- MnPtS4 in P2/m: rev-vdW-DF2 (remark: doubtful: it relaxed to a cell whose proportions differ from the given one's by over 8%) mean atomic volume 18 Å3/atom
- TaCo in P6_3/mmc, no. 194: DFT (PBEsol) formation energy per atom -0.2 eV atom⁻¹
- V3WCr in C2/m, no. 12, (110) facet, thickness t = 8.7 Å: PET-OMat-S (machine-learned potential) surface energy per unit area 2.9 J/m2
- Ti3TaGe2Si6 in C222, no. 21, neutral Si-on-Ge antisite, simulation box of 24 atoms: DFT (r2SCAN) N(E) within ~0.4 eV of EF 0.270 states/eV per atom
- Ru2CoCu in P-6m2, no. 187, neutral Cu-on-Co antisite, 36-atom simulation cell, with respect to the elemental phases: SOGGA (remark: doubtful: it includes the strain energy of another functional's geometry) E_form 0.9 eV
- Zr3Pd3NiAs4 in Pm: DFT (r2SCAN) N(E) within ~0.4 eV of EF 0.277 states/eV per atom
- ordered HgSe0.5Te0.5 in P-4m2, no. 115, Sb-on-Se substitution, 1 out of 8: r2SCAN+SOC (remark: doubtful: it includes the strain energy of another functional's geometry) ΔE_sub 1.0 eV
- YPd2Sn2 in P4/nmm, no. 129: PET-OMat-S (machine-learned potential) shear modulus (VRH average) 16.26 GPa, E_VRH 46.11 GPa, elastic stiffness c11 98.53 GPa, elastic stiffness c12 84.69 GPa, elastic stiffness c13 88.93 GPa, elastic stiffness c33 131.2 GPa